Simulation summary

Calculations on the ligand transfer F* + AlCl3 → Cl* + AlFCl2, which hands Cl to a top Al atom (originally bonded to 2 O and 2 F) on F-covered amorphous Al₂O₃ (7.2 F atoms/nm²) (1.11 nm² cell) with r2SCAN+rVV10 (remark: one patch of a glass that a learned potential made; the surface is metastable, as it has a lower form) yield a new Cl–Al bond length in the product of 2.08 angstrom.